r²SCAN gives RbCrTi₄O₁₀ (Cm, #8) a formation energy per atom of -3.04 eV per atom.
r2SCAN+U predicts that perovskite LaTiO₃ (Pnma, #62) has a formation energy per atom of -3.58 eV per atom.
r2SCAN+rVV10 predicts that Sr3W2O9 (R-3c) has a formation energy per atom of -2.92 eV per atom.
r²SCAN gives LiV₃Zn₂B₄ (Pmmm, #47) a formation energy per atom of -0.55 eV per atom.